DFT (r2SCAN) gives a neutral Br vacancy in HgZnAsBr (Pmma) (Br-rich) a ΔE_f of 3.0 eV.

DFT (r2SCAN) predicts that a neutral N monovacancy in Zr5TaN6 (zirconium tantalum nitride) (C2/m) (μ_N at the N-rich limit) has a ΔE_f of 3.1 eV.

DFT (r2SCAN) predicts that a neutral C monovacancy in HfTaC2 (hafnium tantalum carbide) (I4_1/amd) (μ_C at the C-rich limit) has a ΔE_f of 1.1 eV.

DFT (r2SCAN) gives a neutral Gd monovacancy in hexagonal gadolinium indate (μ_Gd at the Gd-rich limit) a ΔE_f of 14.0 eV.

DFT (r2SCAN) gives a neutral Tb vacancy in TbVO4 (I41/amd) (Tb-rich) a ΔE_f of 16.3 eV.

r2SCAN+rVV10 predicts that a neutral Te monovacancy in Cs2Pb2Te3 (cesium lead telluride) (C2/c) (μ_Te at the Te-rich limit) has a ΔE_f of 2.3 eV.

DFT (r2SCAN) gives a neutral Se monovacancy in ordered ZnSe0.75S0.25 (R3m) (μ_Se at the Se-rich limit) a ΔE_f of 3.8 eV.

DFT (r2SCAN) predicts that a neutral O vacancy in calcium ferrite-type MgAl2O4 (Pnma) (O-rich) has a ΔE_f of 7.3 eV.